trigonal AlBP2 [P-3m1, No. 164], at 4 GPa
functional: PBE+D3(BJ)
change in volume: -8.938 %